DFT results

formula	theory	remark	k_hop,down per path (T = 25 °C) [s⁻¹]	k_hop,down per path (T = 100 °C) [s⁻¹]	k_hop,down per path (T = 250 °C) [s⁻¹]	k_hop,down per path (T = 400 °C) [s⁻¹]
isolated Ta adatom at a close-packed step edge of Mo(110)	transition-state theory on PBEsol with r2SCAN+rVV10's prefactor	the same calculation in r2SCAN+rVV10 missed its lab check on barriers	2.2e-17	1.4e-11	6.1e-05	0.29
single Al adatom at an A step (with a square microfacet) of Pt(111)	transition-state theory on RPBE with PBEsol's prefactor	the same calculation in r2SCAN+rVV10 missed its lab check on barriers	140000	4.6e+06	2.5e+08	2.3e+09
lone Ru adatom at a B step of Ru(0001) whose edge carries Al in every third site, the step having a triangular microfacet	transition-state theory on r2SCAN+rVV10 with PBEsol's prefactor	this method missed its lab check on barriers; the program warned about an electronic state; functionals disagree on its spin; the slab's magnetism may be an artefact; the added element's arrangement is assumed	2.1	570	330000	1.1e+07
single Rh adatom at an Al-substituted A-type step of Rh(111), with every second edge atom replaced by Al	transition-state theory on RPBE with PBEsol's prefactor	the same calculation in r2SCAN+rVV10 missed its lab check on barriers; the added element's arrangement is assumed	4.3	950	450000	1.4e+07
single Cu adatom at an Mg-substituted close-packed step of Cu(100), with every second edge atom replaced by Mg	transition-state theory on r2SCAN+rVV10	this method missed its lab check on barriers; the search for paths was incomplete; the adatom is metastable, as it's lower once it enters or rearranges the surface; the added element's arrangement is assumed	4.2	1400	1e+06	4e+07
isolated Ir adatom at an Mn-alloyed B-type step edge on Ir(111) (Mn in alternate edge sites)	transition-state theory on r2SCAN+rVV10 with PBEsol's prefactor	this method missed its lab check on barriers; the adatom is metastable, as it's lower once it enters or rearranges the surface; the added element's arrangement is assumed	6.5e-07	0.0034	58	13000